Calculations on a two-dimensional structure of SnVSe3S (biaxial in-plane strain ε = -0.8%) with RPBE yield an electronic DOS in a window of about ±0.2 eV centered on the Fermi energy of 0.448 states/eV per atom, a spin polarisation in the vicinity of the Fermi level of 59.60 % and a maximum site-projected spin moment of 1.013 μB.

With r2SCAN+rVV10, we obtain for MoTiSTe3 (P3m1, #156) (using the WMoSTe3 cell parameters) an electronic DOS in a window of about ±0.2 eV centered on the Fermi energy of 0.427 states/eV per atom.

Calculations on WSnTe8 (P422, #89) (using the TiWTe8 cell parameters) with PBEsol yield an electronic DOS in a window of about ±0.2 eV centered on the Fermi energy of 0.729 states/eV per atom.

With PBEsol, we obtain for PbSnGe2 (R3m, #160) (ε_[0001] = +1%, uniaxial) an electronic DOS in a window of about ±0.2 eV centered on the Fermi energy of 0.139 states/eV per atom.

Calculations on SnCdSSe (P4/mmm, #123) with LDA yield an electronic DOS in a window of about ±0.2 eV centered on the Fermi energy of 0.187 states/eV per atom and an average electron speed at the Fermi level of 7.347 10⁵ m/s.

Calculations on IrW (P4/mmm, #123) with LAK yield an electronic DOS in a window of about ±0.2 eV centered on the Fermi energy of 0.389 states/eV per atom and an average electron speed at the Fermi level of 8.351 10⁵ m/s.

Calculations on CuRh2 (I4/mcm, #140) with LDA (VWN) yield an electronic DOS in a window of about ±0.2 eV centered on the Fermi energy of 2.115 states/eV per atom, a spin polarisation in the vicinity of the Fermi level of 6.50 % and a maximum site-projected spin moment of 0.218 μB.

Calculations on B2 ZrRu (Pm-3m) with PBEsol yield an electronic DOS in a window of about ±0.2 eV centered on the Fermi energy of 0.298 states/eV per atom, an average electron speed at the Fermi level of 6.329 10⁵ m/s, a free-carrier plasma energy averaged over all directions of 4.952 eV and a direction-averaged resistivity scaling figure of merit (ρ0λ) of 15.77 10⁻¹⁶ Ω m².